Simulation summary

compound & space group & case & theory & remark & work function [eV] & measured \\
\hline
hexagonal zirconium rhodium arsenide ZrRhAs(10-10) & P-62m & 11.5 Å film & PBEsol & doubtful: the cell's symmetry or starting geometry may have kept it from a lower structure & 3.56 & - \\
CaMgIn & P4/nmm & (100) surface, 13.3 Å film & r²SCAN+SOC & - & 3.27 & - \\
tetragonal intermetallic TaNb4(001) & I4/m & 8.2 Å film & PBEsol & - & 3.71 & - \\
GdSi (gadolinium monosilicide) & - & thin film exposing the (010) face, about 8 Å thick, with Ti for the outermost Gd & HSE06 & - & 4.49 & - \\
orthorhombic intermetallic ScTi3(001) & Pmmn & 5.2 Å film & HSE06 & - & 3.20 & - \\
tetragonal intermetallic LaYAgZn(110) & P4mm & 5.1 Å film & HISS+SOC & - & 3.00 & - \\
intermetallic TiBi2 & - & thin film exposing the (101) face, about 9 Å thick, with Pb for the outermost Bi & mBEEF & - & 4.07 & - \\
Be2Hf & P6/mmm & (11-20) surface, 7.5 Å film & TM & - & 4.42 & - \\
TaAs2 (tantalum diarsenide) & - & thin film exposing the (101) face, about 10 Å thick, with Si for the outermost As & r2SCAN & - & 4.92 & - \\
ReO3 & P6/mmm & (10-10) surface, 12.3 Å film & r2SCAN & - & 6.67 & ReO3 (Pm-3m): work function = 6.75 eV (polycrystalline thin film) \\
orthorhombic intermetallic SrMgAu(001) & Pnma & 13.4 Å film & PBEsol & - & 2.60 & - \\
monoclinic palladium nickel germanide PdNi2Ge2(010) & Pm & 12.9 Å film & PBEsol & - & 4.77 & - \\